When Ba2ZnSeO6 (R-3m) is calculated with DFT-HSE06, the calculated E_g (direct) is 3.096 eV.

We ran B1WC on HfSn2PtS8 (P3m1, #156) (under biaxial strain of +3.6% in the (0001) plane, other dimensions fixed) and found that its calculated E_g (direct) is 2.225 eV and its median energy of optical excitations is 5.429 eV.

When barium dititanate (BaTi2O5) (Pnma, #62) (under biaxial strain of +1.5% in the (100) plane, other dimensions fixed) is calculated with DFT-r2SCAN, the calculated E_g (direct) is 3.461 eV.

We ran r²SCAN0 on Ba2SrWO6 (C2/m, #12) (+2.25% (010) biaxial strain) and found that its calculated E_g (direct) is 5.433 eV.

We ran DD-RSH-CAM on orthorhombic AgCNS (Pnnm) (+2% uniaxial strain along [001]) and found that its calculated E_g (direct) is 4.779 eV.

We ran DFT-HSE06 on Ti3Pt2NiSi3 (P3m1, #156) ([11-20] axis strained uniaxially by -1%) and found that its calculated E_g (direct) is 1.811 eV.

When CaTiP2O8 (C2/m, #12) is calculated with DFT-HSE06, the calculated E_g (direct) is 4.084 eV and the median energy of optical excitations is 11.60 eV.

As measured, CO2 (solid, Pa-3) has a Young's modulus of 13.12 GPa (80 K). When carbon dioxide (CO2) (P4_2/mnm, #136) is calculated with HSE06+D3, the calculated E_g (direct) is 8.740 eV, the G_Hill is 2.69 GPa, the Hill-averaged Young's modulus is 7.04 GPa, the second-order elastic constant C11 is 6.14 GPa, the second-order elastic constant C12 is 5.61 GPa and the second-order elastic constant C13 is 5.45 GPa.

When Pb4Sn3S6Se (Cm, #8) ([010] axis strained uniaxially by +2%) is calculated with DFT-HSE06, the calculated E_g (direct) is 0.485 eV, the E_strained − E_unstrained is 1.923 meV per atom and the uniaxial normal stress (compression negative) is 1.201 GPa.

When ScGaWO6 (P-31c, #163) is calculated with DFT (LDA), the calculated E_g (direct) is 2.639 eV.

We ran revPBE0 on SrAu2GeO4 (I222, #23) ([010] axis strained uniaxially by -2%) and found that its calculated E_g (direct) is 2.842 eV.

When CdAl4P4Se (R3m, #160) is calculated with DFT-HSE06, the calculated E_g (direct) is 3.122 eV.

We ran DFT-HSE06 on MgHg2Be2Te5 (I-4m2, #119) and found that its calculated E_g (direct) is 1.603 eV.

When Sr3MgFe2O9 (P3m1) is calculated with DFT (LDA), the calculated E_g (direct) is 0.560 eV.

We ran HSE12s on Ba6SiGeO2 (I-42m) (+3% uniaxial strain along [110], other dimensions held) and found that its calculated E_g (direct) is 0.241 eV.

When Cu2GaAlS4 (I-4, #82) ([110] axis strained uniaxially by -1.5%) is calculated with DFT-HSE06, the calculated E_g (direct) is 2.686 eV, the hole effective mass (harmonic mean over directions) is 0.650 m_e and the E_strained − E_unstrained is 1.392 meV per atom.